Q: What does r2SCAN meta-GGA give for PdRuF₆ in R3̄?
A: The net magnetization is 0.00 Bohr magnetons per atom.

Task: estimate the r2SCAN meta-GGA result for a (110) film of MnRhTe (about 11 Å thick (on the ordered crystal's own axes), with Cd for the outermost Mn).
Answer: net magnetization 0.79 Bohr magnetons per atom

Q: What does DFT-LDA give for Fe in P6/mmm?
A: The net magnetization is 0.00 Bohr magnetons per atom.
When Fe (Im-3m) is measured, the saturation moment per atom is 2.22 μB (from saturation magnetisation).

Q: What does r2SCAN meta-GGA give for Nb₄MnRuIr₆ in C2/m?
A: The net magnetization is 0.17 Bohr magnetons per atom.

Q: What does HSE03 give for the (100) surface of CoNi3Cu2 in Pmn21 (7.4 Å film)?
A: The net magnetization is 0.70 Bohr magnetons per atom.

Task: estimate the HISS result for the Ti₄Ir₂Co (101̄1) surface in R3̄m (thickness t = 10.9 Å) (remark: doubtful: the run may have ended in a false, metastable or unconverged electronic or spin state).
Answer: net magnetization 0.34 Bohr magnetons per atom

Task: estimate the PBEsol+SOC result for Co₃Si in I4/mmm.
Answer: net magnetization 0.65 Bohr magnetons per atom

Q: What does DFT (PBEsol) give for the UNCl (100) surface in P4/nmm (thickness t = 7.6 Å)?
A: The net magnetization is 0.67 Bohr magnetons per atom.

Q: What does DFT (PBEsol) give for the FrRuF₆ (112̄0) surface in R3̄m (thickness t = 12.2 Å)?
A: The net magnetization is 0.38 Bohr magnetons per atom.

Q: What does DFT-LDA give for the (100) surface of FeRh2Pt in I-4m2 (7.6 Å film)?
A: The net magnetization is 0.95 Bohr magnetons per atom.

Task: estimate the PBEsol+SOC result for MnCu₃In₄ in I4/mmm.
Answer: net magnetization 0.33 Bohr magnetons per atom

Task: estimate the WC result for the RhPd₄Ni₄ (110) surface in I4/mmm (thickness t = 11.2 Å).
Answer: net magnetization 0.63 Bohr magnetons per atom